We ran ωB97M-V//ωB97X-D3(BJ) on the gas-phase reaction Ir(hfac)(CO)2 + AlCl3 → IrCl(CO)2 + Al(hfac)Cl2 (hfac: hexafluoroacetylacetonate) and found that its Eckart tunneling factor at the highest transition state (100 °C) is 1, its Eckart tunneling factor at the highest transition state (200 °C) is 1, its Eckart tunneling factor at the highest transition state (300 °C) is 1 and its Eckart tunneling factor at the highest transition state (400 °C) is 1.
When the gas-phase ligand exchange MoCl4 + GeH4 → MoHCl3 + GeH3Cl is calculated with ωB97M-V//ωB97X-D3(BJ), the Eckart tunneling factor at the highest transition state (100 °C) is 1, the Eckart tunneling factor at the highest transition state (200 °C) is 1, the Eckart tunneling factor at the highest transition state (300 °C) is 1 and the Eckart tunneling factor at the highest transition state (400 °C) is 1.
We ran ωB97M-V//ωB97X-D3(BJ) on the gas-phase ligand exchange Mo(CH2CHCH2)Cp(CO)2 + BCl3 → MoCpCl(CO)2 + BCl2CH2CHCH2 and found that its Eckart tunneling factor at the highest transition state (100 °C) is 1, its Eckart tunneling factor at the highest transition state (200 °C) is 1, its Eckart tunneling factor at the highest transition state (300 °C) is 1 and its Eckart tunneling factor at the highest transition state (400 °C) is 1.
We ran ωB97M-V//ωB97X-D3(BJ) on the gas-phase protonolysis Ir(Me-amd)(CO)2 + HCl → IrCl(CO)2 + HMe-amd (HMe-amd: N,N'-dimethylacetamidine, Me-amd: N,N'-dimethylacetamidinate) and found that its Eckart tunneling factor at the highest transition state (100 °C) is 1, its Eckart tunneling factor at the highest transition state (200 °C) is 1, its Eckart tunneling factor at the highest transition state (300 °C) is 1 and its Eckart tunneling factor at the highest transition state (400 °C) is 1.
When the gas-phase abstraction Al(N(CH3)2)3 + O → Al(CH3NCH2)(N(CH3)2)2 + OH is calculated with ωB97M-V//ωB97X-D3(BJ), the Eckart tunneling factor at the highest transition state (100 °C) is 1, the Eckart tunneling factor at the highest transition state (200 °C) is 1, the Eckart tunneling factor at the highest transition state (300 °C) is 1 and the Eckart tunneling factor at the highest transition state (400 °C) is 1.
We ran ωB97M-V//ωB97X-D3(BJ) on the gas-phase ligand exchange RhCl(PF3)2 + SiH(CH3)3 → RhH(PF3)2 + SiCl(CH3)3 and found that its Eckart tunneling factor at the highest transition state (100 °C) is 1, its Eckart tunneling factor at the highest transition state (200 °C) is 1, its Eckart tunneling factor at the highest transition state (300 °C) is 1 and its Eckart tunneling factor at the highest transition state (400 °C) is 1.
We ran ωB97M-V//ωB97X-D3(BJ) on the gas-phase ligand-exchange reaction HfF4 + SnCl4 → HfClF3 + SnCl3F and found that its Eckart tunneling factor at the highest transition state (100 °C) is 1, its Eckart tunneling factor at the highest transition state (200 °C) is 1, its Eckart tunneling factor at the highest transition state (300 °C) is 1 and its Eckart tunneling factor at the highest transition state (400 °C) is 1.
We ran ωB97M-V//ωB97X-D3(BJ) on the gas-phase formation of BCl(OH)2 and HCl from BCl2OH and H2O by protonolysis and found that its Eckart tunneling factor at the highest transition state (100 °C) is 1.6, its Eckart tunneling factor at the highest transition state (200 °C) is 1.4, its Eckart tunneling factor at the highest transition state (300 °C) is 1.2 and its Eckart tunneling factor at the highest transition state (400 °C) is 1.2.
When the gas-phase oxidative addition NbCp(CO)3 + CH3CH2I → Nb(C2H5)CpI(CO)3 is calculated with ωB97M-V//ωB97X-D3(BJ), the Eckart tunneling factor at the highest transition state (100 °C) is 1.1, the Eckart tunneling factor at the highest transition state (200 °C) is 1.1, the Eckart tunneling factor at the highest transition state (300 °C) is 1.1 and the Eckart tunneling factor at the highest transition state (400 °C) is 1.